DFT results

| crystal | symmetry | observed | functional | result |
|---|---|---|---|---|
| CsO (cesium peroxide) | Immm | - | BLYP | calculated minimum direct band gap 1.890 eV |
| wurtzite zinc(II) sulfide | - | ZnS (phase not stated): electron mobility 140 cm²/(V s) (300 K, undoped), hole mobility 10 cm²/(V s) (300 K, high-purity); ZnS (wurtzite, P63mc): electron mobility 165 cm²/(V s) (along c, drift mobility); ZnS (α, wurtzite, P63mc): electron mobility 165 cm²/(V s) (in the basal plane) | PBEsol on HSE06 bands + SOC | μ_n (directional avg., T = 300 K) 437.8 cm² V⁻¹ s⁻¹; electron mobility in the ab plane at 300 K 425.3 cm² V⁻¹ s⁻¹; c-axis component of the electron mobility tensor at 300 K 462.9 cm² V⁻¹ s⁻¹; μ_e along the stress axis at 300 K 425.3 cm² V⁻¹ s⁻¹; mean electron mobility transverse to the applied stress at 300 K 444.1 cm² V⁻¹ s⁻¹; direction-averaged hole drift mobility at 300 K 37.06 cm² V⁻¹ s⁻¹ |
| Al3GaPAs3 | Cm | - | PBEsol+D3(BJ) | calculated E_g 1.32 eV |
| ZnZrO3 (zinc zirconate) | R-3 | - | rigid-ion Morse (force field) | lowest Γ-point phonon frequency excluding acoustic modes (imaginary reported as negative) 129.5 cm⁻¹ |
| AgAlS2 (silver aluminum disulfide) | R-3m | - | AFQMC | cohesive energy E_c 4.006 eV per atom |
| ScZr2Al | I4/mmm | - | PET-MAD-S 1.6 (machine-learned potential) | Voigt–Reuss–Hill shear modulus 27.95 GPa; Young's modulus (Voigt–Reuss–Hill average) 74.59 GPa; stiffness matrix element C11 99.48 GPa; stiffness matrix element C12 89.56 GPa; stiffness matrix element C13 49.40 GPa; stiffness matrix element C33 104.8 GPa |
| GaHf3Co4 | Im-3m | - | MACE-MPA-0 (machine-learned potential) | Voigt–Reuss–Hill shear modulus 59.88 GPa; Young's modulus (Voigt–Reuss–Hill average) 158.6 GPa; highest Γ-point phonon frequency of the simulation cell 172.4 cm⁻¹; alloy formation enthalpy from the Pm-3m parent compounds CoGa and CoHf -21.27 meV atom⁻¹; VRH Poisson's ratio 0.324; polycrystalline P-wave velocity 4.394 km s⁻¹ |
| Sn2Pb3Se2Te3 | R3m | - | r2SCAN meta-GGA | lattice parameter a 4.474 Å; lattice parameter c 54.76 Å; calculated density 7.345 g/cc; mean nearest-neighbour (NN) spacing 3.128 Å |